Relaxed structures from a DFT study of Y in place of Hf paired with a vacancy of O at the 180° domain wall on (110) in polar orthorhombic (Pca21) Hf0.5Zr0.5O2

They can include metastable forms and reference structures, such as a clean host or a free molecule. Learned potentials proposed many of the starting structures, and made any amorphous part.

The defect with the wall at one place (Hf35O143YZr36, charge +1), relaxed in r2SCAN+rVV10:
215
Lattice="10.1258 0 0 5.0629 7.2776 0 0.0004 -2.2373 32.5797" pbc="T T T"
O 2.263 2.004 0.036
O 7.325 2.004 0.037
Zr 7.712 3.933 0.72
Zr 12.775 3.933 0.72
Zr 2.458 0.144 0.832
Zr 7.521 0.144 0.832
O 4.626 2.897 1.023
O 9.689 2.896 1.023
O 6.351 5.618 1.018
O 11.413 5.618 1.018
O 8.891 5.659 1.11
O 13.954 5.659 1.11
O 3.788 0.583 2.449
O 8.851 0.583 2.448
O 7.031 3.271 2.519
O 12.094 3.271 2.519
O 1.246 0.612 2.626
O 6.309 0.612 2.626
Hf 5.072 6.097 2.74
Hf 10.134 6.097 2.741
Hf 5.097 2.318 2.896
Hf 10.16 2.318 2.896
O 4.467 4.259 3.399
O 9.53 4.259 3.399
O 6.956 5.761 3.751
O 12.02 5.761 3.751
Zr 2.553 0.467 4.315
Zr 7.615 0.467 4.315
Zr 7.627 3.98 4.439
Zr 12.69 3.98 4.439
O 3.83 2.132 4.621
O 8.893 2.133 4.621
O 14.528 6.666 4.649
O 6.347 2.259 4.714
O 11.41 2.259 4.713
O 9.466 6.666 4.65
O 1.859 -0.133 6.134
O 6.921 -0.132 6.133
O 3.822 4.326 6.121
O 8.883 4.329 6.121
O 6.337 4.443 6.225
O 11.399 4.445 6.225
Hf 5.075 2.611 6.363
Hf 10.139 2.612 6.362
Hf 5.077 6.121 6.492
Hf 10.138 6.122 6.495
O 4.404 0.792 6.995
O 9.466 0.793 6.994
O 6.914 2.299 7.418
O 11.98 2.298 7.412
Zr 7.603 4.265 7.944
Zr 12.667 4.266 7.941
Zr 2.542 0.507 8.06
Zr 7.603 0.509 8.059
O 8.88 5.942 8.223
O 13.942 5.944 8.216
O 4.386 3.176 8.3
O 9.447 3.181 8.295
O 6.332 6.062 8.335
O 11.395 6.069 8.338
O 8.86 0.848 9.744
O 3.804 0.844 9.751
O 1.255 0.967 9.844
O 6.905 3.675 9.778
O 11.961 3.677 9.764
O 6.318 0.976 9.865
Hf 5.059 6.414 9.978
Hf 10.127 6.417 9.987
Hf 10.123 2.643 10.119
Hf 5.063 2.654 10.128
O 4.382 4.605 10.611
O 9.452 4.603 10.625
O 11.966 6.115 11.049
O 6.888 6.103 11.053
Zr 2.525 0.792 11.559
Zr 7.591 0.796 11.566
Zr 7.597 4.312 11.687
Zr 12.639 4.307 11.679
O 8.87 2.47 11.846
O 4.369 -0.3 11.936
O 9.446 -0.265 11.915
O 3.806 2.469 11.861
O 6.337 2.589 12.005
O 11.38 2.572 11.965
O 13.912 4.686 13.324
O 1.849 0.208 13.399
O 6.884 0.211 13.425
O 8.843 4.622 13.396
O 11.359 4.761 13.44
O 6.317 4.757 13.489
Hf 10.118 2.936 13.614
Hf 5.036 2.974 13.624
Hf 5.052 -0.855 13.75
Hf 10.124 -0.826 13.723
O 4.418 1.138 14.296
O 9.432 1.137 14.26
O 11.947 2.629 14.672
O 6.803 2.64 14.9
Zr 7.569 4.597 15.209
Zr 12.649 4.573 15.183
Zr 7.575 0.748 15.305
Zr 2.561 0.827 15.297
O 8.863 -0.99 15.446
O 3.781 -1.019 15.454
O 4.358 3.65 15.494
O 6.282 -1.022 15.612
O 1.249 -0.886 15.566
O 9.428 3.527 15.604
O 6.437 0.975 17.049
O 11.438 1.221 16.985
O 3.82 1.135 17.091
O 8.926 1.196 17.084
O 12.142 3.951 17.073
Hf 10.146 -0.433 17.169
Y 5.269 2.806 17.237
O 6.864 4.378 17.164
Hf 4.966 -0.62 17.263
Hf 10.255 2.925 17.359
O 9.879 4.788 18.053
O 8.479 -1.13 18.191
O 3.066 -0.841 18.29
Zr 7.643 0.997 18.847
Zr 2.573 1.071 18.841
Zr 7.821 4.537 19
Zr 12.664 4.532 19.04
O 5.857 -0.216 19.14
O 10.805 -0.095 19.09
O 8.956 2.729 19.086
O 3.889 2.971 19.06
O 6.469 2.699 19.223
O 11.442 2.729 19.24
O 6.409 4.92 20.526
O 8.335 0.363 20.621
O 3.342 0.477 20.614
O 11.454 4.888 20.65
Hf 5.159 3.166 20.84
O 8.967 4.985 20.793
O 14.017 4.981 20.759
Hf 10.199 3.141 20.911
Hf 5.151 -0.596 21.039
Hf 10.203 -0.62 20.992
O 5.817 1.332 21.48
O 10.866 1.312 21.477
O 3.294 2.838 21.873
O 8.339 2.821 21.867
Zr 7.662 4.808 22.478
Zr 12.754 4.803 22.481
Zr 7.675 1.04 22.588
Zr 2.616 1.061 22.583
O 1.346 -0.793 22.698
O 6.407 -0.794 22.736
O 8.959 -0.665 22.828
O 3.883 -0.646 22.831
O 5.825 3.731 22.753
O 10.907 3.691 22.793
O 6.405 1.393 24.236
O 11.47 1.381 24.242
O 3.888 1.519 24.349
O 8.951 1.515 24.346
O 8.389 4.221 24.251
O 13.452 4.218 24.267
Hf 5.147 -0.324 24.511
Hf 10.213 -0.325 24.501
Hf 5.16 3.185 24.629
Hf 10.222 3.178 24.648
O 5.847 5.139 25.082
O 10.897 5.137 25.102
O 3.304 -0.633 25.53
O 8.368 -0.633 25.526
Zr 2.625 1.327 26.09
Zr 7.686 1.327 26.09
Zr 7.688 4.846 26.211
Zr 12.751 4.847 26.214
O 6.415 3.012 26.338
O 11.479 3.009 26.349
O 5.83 0.258 26.423
O 10.892 0.254 26.423
O 3.902 3.125 26.447
O 8.959 3.125 26.451
O 3.316 0.737 27.912
O 8.378 0.737 27.91
O 6.407 5.191 27.855
O 11.47 5.193 27.86
O 8.956 5.324 27.945
O 14.019 5.325 27.944
Hf 5.141 3.479 28.132
Hf 10.203 3.481 28.137
Hf 5.158 -0.291 28.267
Hf 10.221 -0.291 28.265
O 5.805 1.679 28.768
O 10.865 1.679 28.77
O 8.313 3.181 29.118
O 13.375 3.181 29.116
Zr 7.681 5.133 29.682
Zr 12.746 5.134 29.682
Zr 2.647 1.362 29.835
Zr 7.71 1.362 29.835
O 1.393 -0.435 29.937
O 6.456 -0.434 29.939
O 5.722 4.141 30.04
O 10.786 4.14 30.042
O 3.943 -0.409 30.131
O 9.006 -0.409 30.131
O 3.908 1.799 31.456
O 8.97 1.798 31.457
O 8.156 4.501 31.533
O 13.219 4.5 31.534
O 6.418 1.848 31.554
O 11.481 1.848 31.555
Hf 5.27 0.043 31.737
Hf 10.333 0.043 31.737
Hf 5.067 3.522 31.864
Hf 10.129 3.521 31.865
O 0.371 -1.83 32.483
O 5.433 -1.83 32.484

The defect with the wall at one place (Hf35O143YZr36, charge +1), relaxed in r2SCAN+rVV10:
215
Lattice="10.1258 0 0 5.0629 7.2776 0 0.0004 -2.2373 32.5797" pbc="T T T"
O 2.262 2.006 0.035
O 7.324 2.006 0.035
Zr 7.712 3.933 0.721
Zr 12.775 3.933 0.721
Zr 2.462 0.146 0.834
Zr 7.525 0.146 0.834
O 4.627 2.897 1.025
O 9.69 2.897 1.024
O 6.353 5.621 1.016
O 11.416 5.62 1.017
O 8.893 5.658 1.111
O 13.956 5.658 1.111
O 3.797 0.578 2.45
O 8.86 0.578 2.45
O 7.037 3.268 2.52
O 12.1 3.268 2.52
O 1.255 0.606 2.627
O 6.318 0.605 2.628
Hf 5.08 6.091 2.742
Hf 10.143 6.091 2.743
Hf 5.108 2.312 2.897
Hf 10.17 2.312 2.896
O 4.476 4.252 3.399
O 9.539 4.252 3.399
O 6.967 5.752 3.752
O 12.03 5.752 3.752
Zr 2.566 0.458 4.317
Zr 7.629 0.457 4.318
Zr 7.642 3.971 4.442
Zr 12.706 3.971 4.442
O 3.846 2.123 4.622
O 8.909 2.123 4.622
O 6.363 2.248 4.713
O 11.426 2.248 4.712
O 9.479 6.655 4.653
O 14.542 6.655 4.652
O 1.879 -0.146 6.136
O 6.943 -0.146 6.137
O 3.845 4.311 6.123
O 8.907 4.313 6.123
O 6.36 4.427 6.227
O 11.423 4.428 6.227
Hf 5.098 2.595 6.366
Hf 10.161 2.595 6.365
Hf 5.099 6.105 6.494
Hf 10.163 6.106 6.494
O 4.428 0.776 6.995
O 9.491 0.776 6.995
O 6.94 2.279 7.418
O 12.005 2.28 7.416
Zr 7.63 4.246 7.945
Zr 12.694 4.247 7.945
Zr 2.57 0.488 8.062
Zr 7.634 0.489 8.066
O 8.909 5.923 8.223
O 13.972 5.922 8.221
O 4.417 3.16 8.303
O 9.476 3.159 8.298
O 6.362 6.041 8.334
O 11.425 6.046 8.337
O 3.842 0.824 9.748
O 8.9 0.817 9.75
O 1.293 0.942 9.848
O 6.94 3.647 9.776
O 12 3.655 9.772
O 6.356 0.945 9.865
Hf 5.098 6.387 9.988
Hf 10.16 6.39 9.986
Hf 5.101 2.625 10.127
Hf 10.162 2.618 10.12
O 4.422 4.577 10.626
O 9.485 4.573 10.622
O 6.938 6.072 11.043
O 11.998 6.08 11.056
Zr 2.565 0.763 11.56
Zr 7.634 0.763 11.573
Zr 7.635 4.284 11.688
Zr 12.685 4.283 11.689
O 4.414 -0.324 11.927
O 9.504 -0.302 11.931
O 8.912 2.433 11.852
O 3.844 2.45 11.867
O 6.372 2.561 11.994
O 11.422 2.551 11.966
O 1.885 0.168 13.382
O 6.971 0.164 13.42
O 8.893 4.588 13.375
O 13.947 4.683 13.365
O 6.352 4.729 13.509
O 11.404 4.714 13.471
Hf 5.08 2.946 13.619
Hf 10.155 2.894 13.612
Hf 5.118 -0.881 13.733
Hf 10.167 -0.859 13.756
O 4.456 1.095 14.253
O 9.483 1.073 14.282
O 11.974 2.585 14.685
O 6.859 2.586 14.813
Zr 12.668 4.531 15.212
Zr 7.638 4.563 15.212
Zr 2.638 0.809 15.279
Zr 7.641 0.762 15.336
O 8.952 6.192 15.448
O 4.317 3.526 15.504
O 8.96 -1.071 15.633
O 6.382 -0.965 15.58
O 1.359 -0.884 15.568
O 9.471 3.481 15.574
O 3.825 0.959 17.01
O 8.95 1.195 17.023
O 6.461 1.068 17.127
O 11.456 1.296 17.094
O 12.013 3.966 17.1
O 6.91 4.137 17.093
Hf 10.301 -0.366 17.191
Hf 5.136 -0.658 17.257
Y 5.188 2.756 17.289
Hf 10.147 2.957 17.404
O 9.516 4.869 17.988
O 6.98 -0.99 18.344
O 1.899 -0.853 18.336
Zr 2.637 1.044 18.871
Zr 7.642 0.978 18.87
O 3.79 2.954 19.028
Zr 7.588 4.529 19.015
O 9.519 -0.222 19.097
O 8.847 2.732 19.094
Zr 12.487 4.492 19.132
O 4.54 0.083 19.209
O 6.344 2.73 19.33
O 11.326 2.731 19.323
O 6.284 4.951 20.595
O 2.077 0.405 20.696
O 7.126 0.353 20.711
O 11.301 4.936 20.693
O 8.832 5.022 20.748
O 13.886 5.015 20.722
Hf 4.955 3.207 20.879
Hf 9.957 3.191 20.939
Hf 10.197 -0.628 21.032
Hf 5.127 -0.58 21.055
O 4.786 1.344 21.646
O 9.788 1.284 21.551
O 7.955 2.921 21.811
O 13.016 2.926 21.754
Zr 7.544 4.848 22.504
Zr 12.62 4.831 22.514
Zr 7.739 1.04 22.597
Zr 2.687 1.071 22.595
O 8.918 -0.756 22.771
O 1.3 -0.695 22.83
O 3.847 -0.727 22.775
O 10.657 3.749 22.789
O 5.581 3.817 22.76
O 6.368 -0.712 22.862
O 6.417 1.483 24.202
O 11.483 1.474 24.204
O 8.259 4.185 24.268
O 13.314 4.164 24.272
O 3.898 1.515 24.378
O 8.961 1.508 24.363
Hf 5.131 -0.285 24.517
Hf 10.2 -0.286 24.509
Hf 5.122 3.211 24.653
Hf 10.179 3.205 24.675
O 5.759 5.155 25.127
O 10.816 5.151 25.137
O 3.247 -0.618 25.5
O 8.312 -0.623 25.493
Zr 2.599 1.356 26.09
Zr 7.66 1.353 26.086
Zr 7.652 4.867 26.212
Zr 12.714 4.868 26.215
O 5.806 0.286 26.409
O 10.864 0.288 26.407
O 6.386 3.028 26.369
O 11.45 3.026 26.381
O 3.871 3.145 26.453
O 8.928 3.137 26.458
O 3.294 0.748 27.904
O 8.354 0.746 27.902
O 6.383 5.219 27.863
O 11.447 5.219 27.866
O 8.934 5.339 27.941
O 13.997 5.34 27.941
Hf 5.122 3.496 28.134
Hf 10.184 3.496 28.14
Hf 5.14 -0.276 28.268
Hf 10.203 -0.275 28.265
O 5.781 1.688 28.772
O 10.841 1.688 28.775
O 8.293 3.193 29.118
O 13.356 3.193 29.116
Zr 7.667 5.145 29.684
Zr 12.732 5.145 29.684
Zr 2.634 1.373 29.835
Zr 7.697 1.373 29.835
O 1.381 -0.422 29.938
O 6.444 -0.422 29.939
O 5.711 4.149 30.041
O 10.775 4.148 30.043
O 3.933 -0.399 30.125
O 8.996 -0.399 30.125
O 3.902 1.803 31.455
O 8.965 1.803 31.456
O 8.152 4.507 31.532
O 13.216 4.506 31.533
O 6.413 1.851 31.555
O 11.476 1.851 31.556
Hf 5.263 0.046 31.737
Hf 10.327 0.047 31.736
Hf 5.063 3.526 31.866
Hf 10.126 3.525 31.868
O 0.368 -1.826 32.483
O 5.43 -1.827 32.484
